First-principles data

When CaFe2Si2 (I4/mmm) is calculated with r²SCAN, the calculated band gap is 0.00 eV.
We ran r²SCAN's bands fitted to HSE06's (with spin-orbit coupling) on Na$_3$AlP$_2$ (Ibam, orthorhombic) and found that its band gap of the bands used, in HSE06 with spin-orbit coupling is 2.19 eV.